Within r2SCAN+rVV10, the reaction Si-C + H2 → Si-H + H-C of one molecule with one Si-C bond in amorphous silicon oxycarbide with 9% C and no H (modelled as Si42C10O64) (at one 1.98 Å bond picked for a low transition state and for a low product, with the attacked Si bonded to 3 O and 1 C, and the leaving C to 4 Si at angles of 108°, 108° and 120° to the bond, at the transition state) (remark: the glass is a bond-switching model; other bonds change too) is found to have a wavenumber of the imaginary mode with the remaining glass immobilised of 493 1/cm, a Si–C distance (attacked atom to leaving atom) of 2.85 Å, a distance of the molecule's attacking hydrogen atom from the attacked silicon atom of 1.84 Å, a r(attacking H···transferred H) of 0.82 Å and an interatomic distance between the departing C and the migrating H of 1.97 Å.
Tetrakis(dimethylamido)hafnium adsorbed on a full inhibitor layer of trichloro(propyl)silane (bound by Si(nPr)Cl3 → SiC3H7Cl* + 2 Cl*; 1.3 per nm²) on bare Ru(0001) (1.57 nm² cell) was studied in r2SCAN+rVV10 (remark: not checked against measurements; the inhibitors move aside, over an unknown barrier), where its molecular E_ads, negative for exothermic adsorption equals -1.83 eV.
e + MnO3 → O + MnO2+ + 2e (dissociative ionization, gas phase) was studied in B2GP-PLYP-D3(BJ)//ωB97X-D3(BJ) (remark: not checked against measurements; the double hybrid and the other functionals disagree; a ground state's spin is unsure; spin-contaminated; an electronic state is unsure), where its 0 K thermochemical threshold energy equals 18.13 eV.
Within rev-vdW-DF2, the band of the antisymmetric N-H stretch of hydrogen-bonded NH2 bonded to two Si (one mode per cell) at the reacting site after the step N-MoF5* + NH3 → N-MoF4(NH2)* + HF (earlier: MoF6 binds at N-H and loses F as HF; one surface proton had also moved) on NH2/NH-terminated β-Si3N4(0001) (6.0 NH2 nm⁻², 6.0 NH nm⁻²) (slab model with a cell area of 1.5 nm²) (remark: the product may have lower forms) is found to have a mean length of the bonds involved in the stretch of 1.052 Å.
The Cl_i–Ge_Si center in Si (charge state +1, C1 symmetry) was studied in PBEsol at r2SCAN's lattice (remark: may depend on the cell's size and k-points), where its average distance between the defect Cl atom and 2 neighboring Si atoms equals 2.167 Å.
Si-terminated PtSi(011) slab (axes b < a < c) carrying adsorbed CH3CHCH2 was studied in r2SCAN+rVV10//rev-vdW-DF2 (remark: the same calculation in rev-vdW-DF2 missed its lab check), where its chemisorption or physisorption energy (negative if bound) equals -2.05 eV and its ΔEf [CH4(g)/H2(g) reference] equals 1.11 eV.
TiBr4* decomposition to TiBr3* + Br* on the Si termination of C49-TiSi2(021) in the a < c < b cell setting was studied in harmonic transition-state theory on rev-vdW-DF2 (remark: this method missed its lab check on barriers; the surface itself rearranges; DFT didn't follow the whole path), where its log10 of the reverse rate coefficient in s⁻¹ per surface site at 300 °C, for unit coverages of the reacting species equals -0.6.
the gas-phase ligand exchange MoO2F2 + BH3 → MoH(O)2F + BH2F was studied in collision theory for hard spheres 5 Å across (remark: not checked against measurements; no saddle was found, and the real rate may be far lower), where its upper bound on log10(k∞/cm³ molecule⁻¹ s⁻¹) at 100 °C equals -9.2, its upper bound on log10(k∞/cm³ molecule⁻¹ s⁻¹) at 200 °C equals -9.2, its upper bound on log10(k∞/cm³ molecule⁻¹ s⁻¹) at 300 °C equals -9.1 and its upper bound on log10(k∞/cm³ molecule⁻¹ s⁻¹) at 400 °C equals -9.1.
Within r2SCAN+rVV10, a 6-atom Ir cluster on TiN(111), with a full layer of O in the places of the next N, and H on one O in three (lowest flat-lying form) (remark: an idealized termination; the flat form isn't level) is found to have a r_min(Ir-Ir) within the cluster of 2.37 Å, a shortest adsorbate–H(surface) distance of 1.92 Å, a total Bader charge of the cluster of 0.61 e, a cluster net spin magnetic moment from Hirshfeld analysis of 5.0 Bohr magnetons and a cluster–substrate binding energy excluding the relaxation of the detached cluster (positive = bound) of 3.79 eV.
Within rev-vdW-DF2, the reaction Sc(CH3NC(CH3)NCH2)(Me-amd)2* → Sc(Me-amd)2* + CH3NC(CH3)NCH2* on Al/Sc-terminated Al3Sc(111) (Me-amd: N,N'-dimethylacetamidinate) (remark: this method puts whole depositions too far uphill) is found to have a reaction energy for separately adsorbed reactants and products of -0.30 eV.
an isolated system of one neutral cesium atom and one neutral bismuth atom (lowest state found, referenced to the free atoms) was studied in scalar-relativistic CCSD(T) (remark: not checked against measurements), where its V(r = 1 Å) equals 410.5 eV and its V(r = 1.1 Å) equals 270.1 eV.
Within DD-PBE0 on HSE06 geometries, the H_i–Fe_Ga center in GaN (charge 0, spin 2, about Cs symmetry, nucleus: Ga with 4 N at 1.93 to 1.96 Å, 2.75 Å from the atom with the most spin, mean of 2 alike) (remark: the isotropic part lacks core polarization) is found to have an A_iso(⁶⁹Ga) of 5.31 MHz and a ⁶⁹Ga anisotropic hyperfine parameter b (A∥ = a + 2b) of 0.72 MHz.
the wet-etch step in which HCl in water breaks the Ge-O bond of the GeO2 cluster model GeCl(OH)2-OGeH3 (3 additional explicit water molecules, 1 M preassociated etchant, associative pathway) was studied in ωB97M-V/C-PCM//B3LYP-D4 (remark: this method missed its lab check), where its free energy of activation ΔG_act (25 °C, max. rise from reactants or any prior minimum) equals 29.1 kJ mol⁻¹ and its log10 of the Eyring rate constant per bond (s⁻¹) at 25 °C and 1 M preassociated etchant equals 7.7.
Within HSE06, interstitial Fe in monoclinic HfO2 in P21/c (remark: a lower state may be missing; less sure for a partly filled d or f shell; the host's gap may be too narrow; this method missed its lab check) is found to have a (3+/2+) thermodynamic transition level above the valence band edge of 1.73 eV, a (3+/2+) thermodynamic transition level below the conduction band edge of 3.95 eV, a (2+/+) thermodynamic transition level above the valence band edge of 3.45 eV, a (2+/+) thermodynamic transition level below the conduction band edge of 2.23 eV, a (+/0) thermodynamic transition level above the valence band edge of 4.72 eV and a (+/0) thermodynamic transition level below the conduction band edge of 0.96 eV.
Within r²SCAN, tetragonal (P42/nmc) HfO2 with La on 3.12% of the cation sites and F on 1.56% of the anion sites (stress-free, one quasi-random Hf31LaO63F cell) (remark: the same calculation in r2SCAN+rVV10 missed its lab check; the tetragonal cell is distorted, and is tetragonal only on average) is found to have a one third of the trace of the static dielectric tensor at fixed strain of 44.2, an ε_min^S (static, smallest principal value) of 18.3, an intermediate principal static dielectric constant (strain-clamped) of 53.0 and a maximum principal value of the clamped static dielectric tensor (constant strain) of 61.4.
A Zn atom (bonded to 4 O at 1.89 to 2.06 Å) in a-InGaZnO4 obtained at a quenching rate of 3 K ps⁻¹ (pristine, quenched model 7) was studied in LAK on r2SCAN geometries (remark: such values missed their lab check; a learned potential made the glass; the sign means little, as η is near 1), where its ⁶⁷Zn quadrupole coupling constant (C_Q) equals -21.8 MHz.